{"formula": "Sn2Cu2La3", "sg": "Immm", "case": "(100) surface, 8.8 Å thick", "xc": "PBEsol", "electronic density of states near the Fermi level (within about 0.2 eV) [states/eV per atom]": 0.922, "degree of spin polarisation around EF [%]": 15.07, "maximum spin magnetic moment on a single atom [μB]": 0.103}
{"formula": "Ti3Ga", "sg": "Pm-3n", "case": "neutral H interstitial, 32-atom cell", "xc": "HISS", "electronic density of states near the Fermi level (within about 0.4 eV) [states/eV per atom]": 0.906}
{"formula": "PtNbS2Se2", "sg": "Pm", "case": "two-dimensional crystal, 1L nanosheet", "xc": "r2SCAN+D3(BJ)+SOC", "remark": "doubtful", "work function φ [eV]": 5.14}
{"formula": "CaCoNiGe2", "sg": "I-4m2", "xc": "r2SCAN+rVV10", "calculated band gap [eV]": 0.00}
{"formula": "NiPS", "sg": "P2_1/c", "case": "(110) surface, 7.7 Å thick", "xc": "PBEsol", "electronic density of states near the Fermi level (within about 0.2 eV) [states/eV per atom]": 0.406}
{"formula": "In2PtY6", "sg": "P-62m", "case": "Pb incorporated on the In sublattice, substitution level 1/6", "xc": "r2SCAN", "ΔE_sub [eV]": -0.37}
{"formula": "Zr4P3S", "sg": "R-3m", "xc": "PBEsol", "electronic density of states near the Fermi level (within about 0.4 eV) [states/eV per atom]": 0.455}
{"formula": "barium orthothiosilicate", "sg": "P2_1/m", "case": "Al incorporated on the Si sublattice, substitution level 1/4", "xc": "PBEsol", "ΔE_sub [eV]": 0.67}
{"formula": "ZrFe2SrO6", "sg": "Pmn2_1", "case": "(110) surface, 8.8 Å thick", "xc": "PBEsol", "remark": "not the ground state", "work function φ [eV]": 3.71}
{"formula": "ordered Cd0.125Zn0.875S", "sg": "Pm", "case": "Al incorporated on the Zn sublattice (site 4 of 7), substitution level 1/14", "xc": "SevenNet-0 (machine-learned potential)", "ΔE_sub [eV]": -0.42}
{"formula": "Sn4AuPd", "sg": "P4/mmm", "xc": "r2SCAN", "electronic density of states near the Fermi level (within about 0.4 eV) [states/eV per atom]": 0.402}
{"formula": "SnSO", "sg": "P213", "xc": "vdW-DF3-opt1", "volume [Å³/atom]": 15.8}
{"formula": "Tl2VCl3F3", "sg": "Fmm2", "xc": "PBEsol", "maximum spin magnetic moment on a single atom [μB]": 0.923}
{"formula": "CaGa4O7", "sg": "C2/c", "case": "C substituting for O (site 2 of 4), 7.14% C", "xc": "HSE06", "lattice parameter a [angstrom]": 13.05, "unit cell dimension b [angstrom]": 9.346, "length of lattice vector c [angstrom]": 5.640, "⟨d⟩ from the doped site to its 2 NNs [angstrom]": 1.927, "ΔV_atom/V_atom [%]": 2.239}
{"formula": "BaHOCl", "sg": "Pnma", "case": "neutral vacant O site, 32-atom host supercell", "xc": "evGW0@r2SCAN", "calculated largest spacing between adjacent energy levels near the Fermi level [eV]": 7.088, "calculated energy of the lowest unoccupied state relative to the highest occupied state [eV]": 7.088}
{"formula": "MoTiZr2Se8", "sg": "C2/m", "case": "two-dimensional crystal, 1L nanosheet", "xc": "r2SCAN+rVV10", "energy of cleavage [J/m^2]": 0.37}